Crystal  System  Method  Remark  Cl-Si distance in the transition state (breaking bond) [Å]  Magnitude of the transition state's imaginary frequency (rigid slab) [cm-1]  Net Bader charge on the adsorbate in the transition state [e]  Zero-point correction to the forward barrier [eV]
splitting of chemisorbed SiCl₂I₂ into adsorbed SiClI₂ and a chlorine adatom on Si-terminated TaSi₂(101̄2)  -  rev-vdW-DF2  -  2.17  76  -0.19  -0.01
SiCl₃(ads) → SiCl₂(ads) + Cl(ads) on Si-terminated tetragonal MoSi₂(112)  -  rev-vdW-DF2  -  2.62  24  -0.68  -0.02
dissociation of adsorbed SiCl₂ into adsorbed SiCl and Cl on the Si-terminated (111) surface of C54-phase TiSi₂ with 17.6 preadsorbed Si atoms per nm²  surface cell area 1.36 nm²  rev-vdW-DF2  the layer has a lower arrangement that the search missed; the surface itself rearranges; the layer rearranges into a lower form than its reference; the search may have missed a lower arrangement of the layer  3.04  41  -0.75  -0.03